DFT results

Crystal	System	Theory	Remark	Result
H-terminated Ge(111) (one H per surface Ge atom)	etch step (*Ge)GeH2Cl + H2O(g) → *GeH + GeH2Cl(OH)(g) (H2O breaking the last Ge-Ge back bond), cell area 1.25 nm²	transition-state theory on HSE06-D3(BJ)//r2SCAN+rVV10	r2SCAN+rVV10 missed its lab check on barriers	log10 of the forward rate per vacant site (s⁻¹) from the gas at a reactant partial pressure of 1 Torr and 25 °C -23.5; log10 of the forward rate per vacant site (s⁻¹) from the gas at a reactant partial pressure of 1 Torr and 250 °C -12.6; log10 of the forward rate per vacant site (s⁻¹) from the gas at a reactant partial pressure of 1 Torr and 600 °C -6.7; log10 k (k in s⁻¹, reaction from the adsorbed state, 25 °C) -17.5; log10 k (k in s⁻¹, reaction from the adsorbed state, 250 °C) -5.5
bare (100) surface of TiN	ordered monolayer of the carboxylic acid C12H22O2 (R-COOH → RCOO* + ½ H2, R = undec-10-enyl), grafting density 4.48 molecules/nm², 2 per simulation cell	r2SCAN+rVV10 on rev-vdW-DF2 geometries	not checked against measurements	energy of reaction per attached molecule starting from the unfunctionalised substrate and the gas (negative if downhill) -3.40 eV; Φ_bare 2.78 eV
aqueous-phase oxidation of GeH2(OH)-SiH3 (a cluster representing SiGe) at the Ge-Si bond by the ClO⁻ ion	extra explicit H2O: 3, etchant: 1 mol/L, reaction type: multistep oxidation	ωB97M-V/SMD//B3LYP-D4	this method missed its lab check; only the oxidant's O transfer was searched, and its Cl transfer may be much faster; ωB97M-V's barriers for Ge and SiGe are far above those from measured etch rates	activation free energy at 25 °C (largest rise from the reactants or any earlier minimum) 45.5 kJ mol⁻¹; log10(k_Eyring/s⁻¹) per bond at 25 °C with 1 mol/L etchant 4.8; Eyring log(k2/M⁻¹ s⁻¹) per bond at 25 °C and infinite dilution 4.8
rutile-type TiO2 with 1 Er on the Ti sublattice and 1 F on the O sublattice per 8-formula-unit cell	most stable configuration found, fully relaxed cell, monoclinic Cm, parent rutile axes with a ≤ b, monodomain, constant strain, T = 0 K	DFT-PBEsol	the same calculation in r2SCAN+rVV10 missed its lab check; functionals disagree on how polar it is; undoped rutile TiO2 comes out much too soft	mean zero-frequency dielectric permittivity ε(0) 68.0; static permittivity parallel to the c axis 65.7
reaction Co(acac)3* → Co(CH3C(O)CHC(CH2)O)(acac)2* + H* on Si-terminated CoSi2(111) precovered with 6.1 H per nm²	1.49 nm² cell, acac: acetylacetonate	r2SCAN+rVV10//rev-vdW-DF2	the same calculation in rev-vdW-DF2 missed its lab check on clean surfaces' barriers	activation barrier relative to the adsorbed reactant 0.95 eV
a free-standing (111) film of 6 cation layers cut from polar orthorhombic (Pca21) HfO2	polar axis c, with 1 × (OH⁻ added on the positive face and H⁺ added on the negative face), doped with 2 Al for Hf and 1 O vacancy per 45 Å² cell, dopants in the middle layers	PBEsol on r2SCAN+rVV10 geometries	not checked against measurements; the doped film is only metastable; sensitive to the arrangement of H; its sign can depend on which middle layer the dopants took	Δ[E_vac(+P face) − E_vac(−P face)] on doping 0.14 eV
amorphous AlN with one added Ir atom	net charge +2, Fermi energy at midgap, cell average over ground-state sites	HSE06 on r2SCAN geometries	not checked against measurements; a learned potential made the glass; charge or spin leaves the guest in some cells	formation energy with μ_Ir set to the energy of an isolated Ir atom -3.03 eV
gas-phase dissociation LaCp2Br → LaCpBr + Cp	-	B2GP-PLYP-D3(BJ)//ωB97X-D3(BJ)	not checked against measurements	bond dissociation energy at 0 K 4.60 eV
adsorbed Sn monomer on the half-monolayer (2×1) phase of O on W(110) (O in threefold hollow sites)	unreacted with the surface	DFT-PBEsol	the same calculation in r2SCAN+rVV10 missed its lab check; the program warned about an electronic state	energy gain on adsorption of an isolated atom, E(slab) + E(free atom) − E(adatom/slab) 3.72 eV
cubic GaAs	Ga_As-S_As associate, charge -1, atom: S with 4 Ga at 2.42 to 2.59 Å, part of the defect	r2SCAN ΔSCF	such values missed their lab check, which had only other elements; one k-point can split like atoms by about 0.3 eV	S 2p core-level binding energy shift relative to substitutional S on the As site in charge state +1 -0.58 eV; S 2p initial-state CLS vs. S_As (q = +1) -0.58 eV; final-state component of the S 2p CLS (vs. S_As with q = +1) 0.00 eV
clean amorphous Al2O3	Al atom (bonded to 3 Cl, and to 2 O of the surface) of intact adsorbed AlCl3, areal coverage of 0.90 per square nanometer	r2SCAN+rVV10	one small patch, and a learned potential made the glass; partly dissociated, with a bond stretched by over 18%; a bond of the surface opens	shortest Al-Cl bond distance 2.09 Å; distance from Al to its farthest bonded Cl neighbor 2.61 Å; shortest Al–O bond length to the surface 1.82 Å; d_max(Al–O_surf) 1.86 Å; height relative to the topmost heavy atom of the surface before adsorption 1.2 Å
zinc-blende InP	W_In center, most favourable atomic arrangement for each defect charge	DD-r2SCAN	-	diagonal component of the isotropic elastic dipole tensor, P11 = P22 = P33 (charge state +1, EF at VBM, positive for lattice expansion) -3.2 eV